First-principles data

cubic zirconium titanium oxide (Zr$_{3}$TiO) (space group Pm$\bar{3}$m) | PBEsol+DMFT | computed band gap 0.00 eV
tetragonal AsBaCdF (space group P4/nmm), +1.5% [001] uniaxial strain | HSE06 | computed band gap 1.75 eV